crystal; case; functional; remark; result
ZrSSe over SnSe₂ (Se, Zr and S planes from the bottom up) at the AbC AbC/AbC BcA midpoint stacking; sites lettered from the bottom, anions in capitals, strained to a common lattice; r2SCAN+rVV10; not checked against measurements; "energy difference ΔE from the AbC AbC configuration 21.78 meV per unit cell; interlayer distance between facing atomic planes 3.250 angstrom; potential step ΔV (upper minus lower vacuum) 68.1 mV"
amorphous indium gallium zinc oxide with an atomic ratio of In:Ga:Zn = 5:1:3; "In atom (with a share of the trapped electrons; neighbours O at 2.08, 2.25 and 2.37 Å; nearest metal Zn at 2.81 Å; 2.73 Å from the defect) at interstitial H (charge -1; as a hydroxyl; nearest metals In at 2.3 Å, Zn at 2.5 Å, In at 2.5 Å, In at 2.7 Å and Zn at 3.0 Å)"; LAK on r2SCAN geometries; "such values missed their lab check, which had only other elements; a learned potential made the glass; metals trap two of the electrons, and in HSE06 such forms are almost never as stable as charge +1; includes a lasting rearrangement of the glass"; "C_Q(¹¹⁵In) -381 MHz; η (EFG) 0.41"
RuCp2 adsorbed on fluorinated bixbyite Y2O3(111), with 9.3 F per nm²; coverage 0.52 per nm², intact; rev-vdW-DF2//r2SCAN+rVV10; "not checked against measurements; one of several forms of this termination"; adsorption energy (negative if bound) -0.49 eV
gaseous WCl5(OSiMe3); name: pentachloro(trimethylsiloxo)tungsten; G0W0@ωB97X-D3(BJ)//ωB97X-D3(BJ); not checked against measurements; "EB of occupied level 13 (numbered from the HOMO, degenerate levels grouped) 15.3 eV; EB of occupied level 14 (numbered from the HOMO, degenerate levels grouped) 15.4 eV; EB of occupied level 15 (numbered from the HOMO, degenerate levels grouped) 18.2 eV; EB of occupied level 16 (numbered from the HOMO, degenerate levels grouped) 22.8 eV; EB of occupied level 17 (numbered from the HOMO, degenerate levels grouped) 23.7 eV; EB of occupied level 18 (numbered from the HOMO, degenerate levels grouped) 24.6 eV"
bare C54-TiSi2(001); "C atom (in C3H9Si; bonded to 3 H and Si; one of 2 alike) of reacted SiMe3F (split into C3H9Si (on Si and Ti) and F (on Ti)), coverage 0.64 per nm²"; r2SCAN+rVV10; "the thin slab distorts; the surface is metastable, as it has a lower form; other products may be lower"; "r(C-H) 1.09 angstrom; r(C-Si) 1.88 angstrom; vertical distance above the highest heavy atom of the adsorbate-free surface 3.4 angstrom"
amorphous indium gallium zinc oxide with an atomic ratio of In:Ga:Zn = 2:3:1; "O atom (bonded to 1 In, 2 Ga and 1 Zn; 3.63 Å from the defect) at an O vacancy (charge +2; the missing O was bonded to 1 In, 1 Ga and 1 Zn; nearest metals Zn at 2.3 Å, In at 2.4 Å, Ga at 2.6 Å, In at 3.0 Å and In at 3.2 Å)"; r²SCAN; "such values missed their lab check; a learned potential made the glass; includes a lasting rearrangement of the glass"; "¹⁷O C_Q 3.77 MHz; η (EFG) 0.42"
amorphous In-Zn mixed oxide with a molar In-to-Zn ratio of 1:2; "O atom (bonded to 2 In and 2 Zn; 2.86 Å from the defect) at an O vacancy holding two H (charge 0; as two H on metals; the missing O was bonded to 2 In and 2 Zn; nearest metals In at 2.1 Å, Zn at 2.2 Å, Zn at 2.4 Å, In at 2.8 Å and Zn at 3.0 Å)"; LAK on r2SCAN geometries; "such values missed their lab check; a learned potential made the glass; includes a lasting rearrangement of the glass; the sign means little, as η is near 1"; ¹⁷O C_Q 1.87 MHz
cleavage of the Si–O bond of Si(OSiH₃)(CH₃)₂–OSiH₃, a molecular model of a low-κ organosilicate dielectric, by HF together with HCl in water; 3 further explicit waters, etchant at 1 mol/L, its parts already together, associative path; ωB97M-V/SMD//B3LYP-D4; this method missed its lab check; "Gibbs energy change ΔG for forming the prereaction complex from the separated reactants at 25 °C 29.4 kJ mol⁻¹; G(TS1) − ΣG(isolated reactants) at 25 °C (Si–F bond formation and 3 H transfers) 76.5 kJ mol⁻¹; G(adduct intermediate) − G(separated reactants) at 25 °C 65.1 kJ mol⁻¹; Gibbs free energy of the product complex relative to the separated reactants at 25 °C 17.4 kJ mol⁻¹"
amorphous In-Zn mixed oxide with a molar In-to-Zn ratio of 2:1; Zn atom (bonded to 4 O at 1.98 to 2.12 Å), defect-free, quenched sample 6; r²SCAN; "such values missed their lab check; a learned potential made the glass"; "⁶⁷Zn C_Q -17.2 MHz; η (EFG) 0.81"
non-crystalline ZrSiO₄; reaction Si-O + NH3 → Si-NH2 + H-O of one molecule with one Si-O bond, at one 1.68 Å bond picked as typical, with the attacked Si bonded to 4 O, and the leaving O to 2 Si and 1 Zr at angles of 87° and 123° to the bond; r2SCAN+rVV10; "barely checked against measurements; a learned potential made the glass; other bonds change too; probably about 0.2 eV too low, to judge by coupled cluster on molecules; the search is unsure in glasses with a metal; the highest of 3 saddles; a higher saddle may lie on the way"; transition-state energy relative to the gas-phase molecule and pristine glass 2.21 eV
GaAs; (Ga_{As}–S_{As}) defect complex, charge +1, spin 1, about Cs symmetry, nucleus: Ga with 3 As at 2.43 to 2.47 Å and 1 Ga at 2.52 Å, 2.52 Å from the atom with the most spin, mean of 2 alike; PBEsol on HSE06 geometries; "the ground state is unsure; the isotropic part lacks core polarization"; "isotropic hyperfine parameter a(⁶⁹Ga) 123 MHz; Ga-69 dipolar hyperfine constant A_dip (A∥ = A_iso + 2A_dip) 21.9 MHz"
α-Ga₂O₃; Sr_{Ga}; r2SCAN with HSE06 band edges + a polaron self-interaction correction; "the host's gap may be too narrow; the carriers probably lie mostly on the host's atoms; this method missed its lab check"; "(0/−) charge transition level above the VBM 1.54 eV; (0/−) charge transition level below the CBM 3.10 eV"
amorphous Ga-Zn mixed oxide with a molar Ga-to-Zn ratio of 1:5; "O atom (bonded to 2 Ga and 1 Zn; 2.66 Å from the defect) at interstitial H (charge -1; as H on metal; nearest metals Zn at 1.6 Å, Ga at 1.7 Å, Ga at 3.1 Å, Zn at 3.2 Å and Zn at 3.4 Å)"; LAK on r2SCAN geometries; "such values missed their lab check; a learned potential made the glass; usually not the lowest form at this charge; the sign means little, as η is near 1"; ¹⁷O C_Q 4.43 MHz
Pt(CH₃C(O)CHC(CH₂)O)(acac)* → Pt(acac)* + CH₃C(O)CHC(CH₂)O* on the Pt(111) surface; acac: acetylacetonate; rev-vdW-DF2; this method puts whole depositions too far uphill; energy change of the surface reaction, each species adsorbed on its own 0.57 eV
F penetration TS at ScSi(010) (Sc-terminated); axes c < a < b, 1.7 F atoms/nm², between its most stable site on the surface and that up to 2.15 Å deep; rev-vdW-DF2; the saddle leads to a state with a displaced host atom; "F vibrational frequency (lower of two transverse modes, frozen lattice) 261 cm-1; vibrational wavenumber of F in the frozen host (upper of two modes normal to the path) 440 cm-1"
gaseous MnCp(NH2); name: amido(cyclopentadienyl)manganese; binary-encounter-Bethe (BEB) theory on G0W0 levels//ωB97X-D3(BJ); not checked against measurements; "electron-impact total ionization cross section (TICS) at 50 eV 17.8 Å²; electron-impact total ionization cross section (TICS) at 70 eV 18.8 Å²; electron-impact total ionization cross section (TICS) at 100 eV 18.5 Å²; electron-impact total ionization cross section (TICS) at 200 eV 15.0 Å²; electron-impact total ionization cross section (TICS) at 500 eV 9.05 Å²; electron-impact total ionization cross section (TICS) at 1000 eV 5.56 Å²"